compound; symmetry; method; result; measured
HgCd2Te3; Cc; r²SCAN+rVV10 and r²SCAN; isotropic average of the electronic dielectric tensor 9.21; -
Ag2CdSiTe3Se; Cm; r²SCAN+rVV10 and r²SCAN; isotropic average of the electronic dielectric tensor 8.81; -
monoclinic BaBiO3; C2/m; r2SCAN meta-GGA; isotropic average of the electronic dielectric tensor 8.43; electronic permittivity = 5.7
ottemannite Sn2S3; Pnma; r2SCAN meta-GGA; "isotropic average of the electronic dielectric tensor 8.60; average total dielectric constant (electronic + ionic) 19.1; mean energy ⟨ħω⟩ of the polar phonon modes 27 meV; average phonon energy 23 meV"; -
Ba2SrTi3O9; Cmm2; r2SCAN meta-GGA; isotropic average of the electronic dielectric tensor 5.50; -
Ti7Sn3O20; Cmmm; r2SCAN meta-GGA; isotropic average of the electronic dielectric tensor 5.93; -
Ca2CdAs2; Cmc21; r2SCAN meta-GGA; "isotropic average of the electronic dielectric tensor 9.20; average total dielectric constant (electronic + ionic) 16.9; mean energy ⟨ħω⟩ of the polar phonon modes 27 meV; average phonon energy 18 meV"; -
RbBiO2; C2/c; r2SCAN meta-GGA; "isotropic average of the electronic dielectric tensor 3.70; average total dielectric constant (electronic + ionic) 11.2; mean energy ⟨ħω⟩ of the polar phonon modes 43 meV; average phonon energy 27 meV"; -
Nb2Ir2InSb; I-42d; r2SCAN meta-GGA; isotropic average of the electronic dielectric tensor 20.38; -
cubic WO3; -; r2SCAN meta-GGA; isotropic average of the electronic dielectric tensor 7.83; WO3 (P21/c): electronic permittivity = 5 (300 K)
Ag2HgSiTeSe3; Cm; r²SCAN+rVV10 and r²SCAN; isotropic average of the electronic dielectric tensor 9.49; -
BaAs2; Pc; r²SCAN+rVV10 and r²SCAN; isotropic average of the electronic dielectric tensor 12.04; -